Computed values

We ran MACE-MPA-0 (machine-learned potential) on an In-on-Mo substitution (next to 6 Se) in Mo3NbSe4Te4 (P3m1) (1 in every 9 substituted) (remark: doubtful: it includes the strain energy of another functional's geometry) and found that its energy of substitution is 2.42 eV. When Ag substituting for Al in Ti3Al (P63/mmc) (1 in 6) is calculated with mBEEF, the energy of substitution is 1.48 eV.